Calculated properties

- CoRu (R-3m, no. 166), [11-20], [1-100] shear strain component = +5.4%: r2SCAN (remark: not the ground state) mean density of states in a window of roughly ±0.2 eV centred on EF 1.239 states/eV per atom, average vF 4.123 10⁵ m/s, spin polarisation of the electronic states near the Fermi level -9.06 %, largest on-site spin moment 1.865 Bohr magnetons